First-principles data

At the GGA-PBE level, a freestanding sheet of GeBi2STe3 (uniaxially strained in-plane by +4.5%, normal to a shortest lattice vector) (remark: doubtful) shows a valence band maximum below the vacuum level of 5.31 eV.